MgZnO2 [Cm], -1% biaxial strain in the (001) plane by DFT-PBEsol -> total energy per atom referenced to zero strain 1.614 meV atom⁻¹, ⟨σ_∥⟩ (tension positive) -2.071 GPa
zinc-blende InP, +2% (001) biaxial strain by CHGNet 0.3.0 (machine-learned potential) -> total energy per atom referenced to zero strain 2.079 meV atom⁻¹, ⟨σ_∥⟩ (tension positive) 0.606 GPa
orthorhombic ordered In₀.₅Ga₀.₅As₀.₅Sb₀.₅ [Pmm2, orthorhombic], +2.4% (100) biaxial strain by PBE+D3 -> total energy per atom referenced to zero strain 10.78 meV atom⁻¹, ⟨σ_∥⟩ (tension positive) 2.430 GPa
trigonal Co₇Ge₂Si₂ [P3m1, trigonal], ε_biax = +2% in the (101̄0) plane, all other strains zero by PET-OMat-S (machine-learned potential) -> total energy per atom referenced to zero strain 10.31 meV atom⁻¹, ⟨σ_∥⟩ (tension positive) 6.589 GPa